First-principles data

rev-vdW-DF2 run on TiNb2N3 (space group I4/mmm) finished: density of states within about 0.2 eV of the Fermi energy = 0.490 states/eV per atom
LDA run on copper iodide (CuI) (space group Fm-3m, No. 225) (remark: doubtful: it includes the strain energy of another functional's geometry) finished: ΔE relative to the WZ phase = 191.7 meV/atom